First-principles data

Crystal & Space group & Case & Method & Relative coherence contribution to the lattice thermal conductivity at 200 K (BTE, machine-learned potential) [%] & Fraction of the scattering of heat-carrying phonons arising from four-phonon (4ph) processes at 200 K in a Boltzmann transport calculation with a machine learning interatomic potential (MLIP) [%] & κ-weighted median phonon MFP (MLIP, BTE, 200 K) [nm] \\
\hline
K4AgGaS4 & I222 & temperature: 200 & Boltzmann equation in PET-MAD, on a structure that the potential relaxed and DFT didn't & 26 & 12 & 11.8 \\